With transition-state theory on rev-vdW-DF2//r2SCAN+rVV10, we obtain for the reaction [C4H9S]* + CoCp(CO)2 → C5H5* + [C4H9S]Co(CO)2 (CoCp(CO)2 = dicarbonyl(cyclopentadienyl)cobalt) at a full inhibitor layer of butanethiol (bound by BuSH → C4H9S* + ½ H2; 6.1 per nm²) on bare Cu(111) (1.48 nm² cell, gas at 10 Pa) (remark: not checked against measurements; an inhibitor lifts off the surface, over an unknown barrier; from a constrained structure, not a true saddle; its electronic state is in doubt; the final products' energy is unknown; with estimated vibrations) a log10 of the site-normalised net rate (s⁻¹) at 150 °C, parallel reactions not considered of -41.1, a log10 of the site-normalised net rate (s⁻¹) at 250 °C, parallel reactions not considered of -33.4 and a log10 of the site-normalised net rate (s⁻¹) at 350 °C, parallel reactions not considered of -28.1. With transition-state theory on r2SCAN+rVV10, we obtain for the reaction [C6H5N]H* + Hf(NMe2)4 → [C6H5N]Hf(NMe2)3* + HNMe2 (Hf(NMe2)4 = tetrakis(dimethylamido)hafnium) at a full inhibitor layer of aniline (bound by aniline + OH* → C6H6N* + H2O; 4.6 per nm²), less one molecule per cell, on OH-terminated monoclinic HfO2(-111) (2.3 terminal and 2.3 bridging OH nm⁻²) (1.31 nm² cell, gas at 10 Pa) (remark: not checked against measurements; from a constrained structure, not a true saddle; the final products' energy is unknown; with estimated vibrations) a log10 of the site-normalised net rate (s⁻¹) at 150 °C, parallel reactions not considered of -47.1, a log10 of the site-normalised net rate (s⁻¹) at 250 °C, parallel reactions not considered of -39.8 and a log10 of the site-normalised net rate (s⁻¹) at 350 °C, parallel reactions not considered of -34.8.